Computed values

crystal; system; theory; remark; result
S solute at the Σ9(114)[1-10] STGB in fcc Ir; 1.25 nm² per solute atom; RPBE; "only its sign in r2SCAN was checked against measurements; the parted cell's thin grains changed as it relaxed"; Rice-Wang embrittlement energy per solute atom, signed negative for embrittlers and positive for cohesion enhancers, solute not redistributed after cleavage -3.22 eV
substitutional Cl at the Ir site of the Σ5 (310)[001] symmetric tilt grain boundary in CsCl-type IrAl; 0.85 nm² per solute atom; DFT (PBEsol); not checked against measurements; change in Griffith work of interfacial separation per solute atom (Rice-Wang, negative if embrittling), solute at the energetically preferred site on either fracture surface -3.43 eV
C at the Σ11 (113)[1-10] symmetric tilt grain boundary of fcc Rh; 0.84 nm² per solute atom; DFT (r2SCAN); only its sign was checked against measurements; "change in Griffith work of interfacial separation per solute atom (Rice-Wang, negative if embrittling), solute at the energetically preferred site on either fracture surface -0.82 eV; W_sep(segregated) − W_sep(clean), solute at the lowest-energy site on either fracture surface -0.16 J/m2"
F at the Σ11 (332)[1-10] symmetric tilt grain boundary in bcc Mo; 0.93 nm² per solute atom; DFT (r2SCAN); only its sign was checked against measurements; "change in Griffith work of interfacial separation per solute atom (Rice-Wang, negative if embrittling), solute at the energetically preferred site on either fracture surface -3.30 eV; W_sep(segregated) − W_sep(clean), solute at the lowest-energy site on either fracture surface -0.57 J/m2"
Mo at the fcc Cu Σ5 (210)[001] symmetric tilt GB; 0.86 nm² per solute atom; DFT (r2SCAN); only its sign was checked against measurements; "change in Griffith work of interfacial separation per solute atom (Rice-Wang, negative if embrittling), solute at the energetically preferred site on either fracture surface -0.04 eV; W_sep(segregated) − W_sep(clean), solute at the lowest-energy site on either fracture surface -0.01 J/m2"
magnesium atom replacing aluminum at the Σ3 [1-10](112) symmetric tilt grain boundary in NiAl of CsCl type; 0.80 nm² per solute atom; RPBE; not checked against measurements; change in Griffith work of interfacial separation per solute atom (Rice-Wang, negative if embrittling), solute at the energetically preferred site on either fracture surface -0.61 eV
Sc in hcp Ru at the symmetric tilt grain boundary with boundary plane (10-11) and rotation axis [1-210]; 0.66 nm² per solute atom; RPBE; only its sign in r2SCAN was checked against measurements; change in Griffith work of interfacial separation per solute atom (Rice-Wang, negative if embrittling), solute at the energetically preferred site on either fracture surface -1.11 eV
F segregated to the coincidence interface between Mo(001) and TiN(001); A = 0.79 nm² per solute, coincidence lattice of 8:9 surface meshes, azimuthal rotation 45°, TiN strained by -0.7% and -0.7%; RPBE; "the same calculation in r2SCAN missed its lab check; an idealized interface, with no sites tried inside the TiN"; effect of solute on work of separation, per solute atom, Rice-Wang (positive = cohesion-enhancing, negative = embrittling), Mo-side fracture surface carrying the solute -2.35 eV
Cl at the Rh(111)/TiN(111) coincidence interface with N-terminated TiN; A = 1.00 nm² per solute, coincidence lattice of 16:13 surface meshes, azimuthal rotation 13.9°, TiN strained by -0.4% and -0.4%; DFT (PBEsol); "the same calculation in r2SCAN missed its lab check; an idealized interface, with no sites tried inside the TiN"; effect of solute on work of separation, per solute atom, Rice-Wang (positive = cohesion-enhancing, negative = embrittling), Rh-side fracture surface carrying the solute -3.56 eV
Al on W sites at the (211) twin boundary in C11b WSi2; 0.85 nm² per solute atom; DFT (PBEsol); not checked against measurements; change in Griffith work of interfacial separation per solute atom (Rice-Wang, negative if embrittling), solute at the energetically preferred site on either fracture surface -2.01 eV